DFT results

compound  symmetry  case  functional  remark  result
Si22C22O33H66 model of organosilicate glass (SiCOH) with a methyl-to-silicon ratio of 1  -  reaction Si-O + HCl → Si-Cl + H-O of one molecule with one Si-O bond, at one 1.64 Å bond picked for a low transition state, with the attacked Si bonded to O at 1.62, O at 1.64, O at 1.65 and C at 1.84 Å, and the leaving O to 2 Si at an angle of 127° to the bond  r2SCAN+rVV10  not checked against measurements; the glass is a bond-switching model  energy of the molecular precursor state relative to the gas-phase molecule plus the empty glass -0.49 eV
Co5 cluster on Ir(111)  -  unreacted adsorbed state  r2SCAN+rVV10  this method missed its lab check  energy of the heaped or upright form less the flat-lying form 0.93 eV
pair of neutral S and Ba atoms in vacuum  -  ΔE = E_pair − ΣE_atom, lowest electronic state identified  scalar-relativistic MP2  not checked against measurements  interaction energy ΔE_int at 1.5 Å 22.46 eV; interaction energy ΔE_int at 1.6 Å 14.26 eV; interaction energy ΔE_int at 1.8 Å 4.305 eV; interaction energy ΔE_int at 2 Å -0.766 eV; interaction energy ΔE_int at 2.2 Å -3.159 eV
the gas-phase dissociative ionization e⁻ + C2H → CH + C⁺ + 2 e⁻  -  parent molecule: ethynyl radical  r2SCAN-D4//ωB97X-D3(BJ)  not checked against measurements  0 K thermochemical limit for the reaction 19.45 eV
polar o-ZrO2 with 6.25% of the cations replaced by La and 1.56% of the O sites left vacant as compensation  -  (001) layer biaxially strained by +2%, one Zr30La2O63 quasirandom cell, no configurational averaging  r2SCAN+rVV10  -  Q_Bader(La), mean 2.15 e; Q_Bader(Zr), mean 2.68 e; Q_Bader(O), mean -1.35 e
an adlayer of CH on Al-terminated Al3Ta(110)  -  1.4 nm² cell  r2SCAN+rVV10//rev-vdW-DF2  not checked against measurements  mean formation energy per adsorbate at 0.7 per nm², against CH4(g) and H2(g) 1.62 eV; mean formation energy per adsorbate at 2.2 per nm², against CH4(g) and H2(g) 1.56 eV; mean formation energy per adsorbate at 4.3 per nm², against CH4(g) and H2(g) 1.66 eV; mean formation energy per adsorbate at 6.5 per nm², against CH4(g) and H2(g) 1.73 eV
hydrogenated amorphous silicon carbonitride (SiCN:H) with 39% H (modelled as Si36N22C28H54)  -  reaction Si-C + H2S → Si-SH + H-C of one molecule with one Si-C bond, at one 1.85 Å bond picked as typical, with the attacked Si bonded to 1 H, 1 N and 2 C, and the leaving C to 1 H and 3 Si at angles of 106°, 110° and 116° to the bond  r2SCAN on r2SCAN+rVV10 geometries  not checked against measurements; the glass is a bond-switching model  energy of the molecular precursor state relative to the gas-phase molecule plus the empty glass 0.11 eV
gas-phase reaction Si(NMe2)3(Me-amd) → Si(NMe2)2(Me-amd) + NMe2  -  Me-amd: N,N'-dimethylacetamidinato  r2SCAN-D4//PBE0-D3(BJ)  not checked against measurements  bond-breaking enthalpy at 298 K 327.1 kJ mol⁻¹
hydroxylated (0001) surface of wurtzite ZnO with 5.6 bridging OH groups per nm²  -  surface Zn atom (bonded to 3 O, and to Cl of the adsorbate; 1.3 Å below the adsorbate-free surface's top heavy atom) beside reacted AlMe2Cl (split into C2H6Al (on O) and Cl (on Zn)), adsorbed at an areal density of 0.92/nm²  HSE06 ΔSCF on r2SCAN+rVV10 geometries  its lab check passed, but had no case like this; the slab has an unscreened polarization field; the slab's own field lowers the top's lines by roughly 0.2 eV against the substrate's; other products may be lower  XPS chemical shift of Zn 2p3/2 from the substrate component 0.47 eV
MgAl2O4 spinel  Fd-3m  nitrogen interstitial, each chemical potential set to the energy per atom of the pure element  HSE06  a lower state may be missing; not checked against measurements  midgap formation energy 5.99 eV; stable charge state q at midgap E_F 0.00 e; E_form at the VBM (q = +3) 0.23 eV; E_form at the VBM (q = +1) 3.30 eV; E_form at the VBM (q = 0) 5.99 eV; E_form at the VBM (q = -1) 9.74 eV
α-cristobalite SiO2(101) with 4.9 single silanols per nm²  -  etch step (*O)2Si(OH)2 + HF(g) → (*O)SiF(OH)2 + *OH (HF breaking the Si-O back bond; once the site has reacted with 1 H2O), 1.63 nm² cell  r2SCAN+rVV10  -  calculated electronic band gap of the thin slab prior to the step, with surface states included 6.59 eV; calculated band gap of the thin slab at the transition state, including surface states 6.55 eV; calculated post-reaction thin-slab bandgap (products adsorbed, surface states included) 6.44 eV
amorphous indium gallium zinc oxide with an atomic ratio of In:Ga:Zn = 2:3:1  -  O atom (neighbours Ga at 1.81 Å (which has 3 O), Ga at 1.86 Å (4 O), In at 2.23 Å (6 O); 3.09 Å from the defect) at an O vacancy (charge +1; the missing O was bonded to 2 In and 2 Ga; nearest metals Ga at 1.9 Å, In at 2.0 Å, In at 2.6 Å, Ga at 2.7 Å and Zn at 3.0 Å)  HSE06 on r2SCAN geometries  not checked against measurements; a learned potential made the glass; this form is never the stable one in HSE06  A_iso(¹⁷O) -54.0 MHz; ¹⁷O hyperfine tensor eigenvalue closest to zero -37.0 MHz; intermediate-magnitude principal component of the oxygen-17 hyperfine interaction -37.7 MHz; ¹⁷O hyperfine coupling A_zz (largest-magnitude principal value) -87.3 MHz